Computed values

Y2Mn2CoNiGe4 (space group C222) | r²SCAN+rVV10 | volume 16.6 Å³ per atom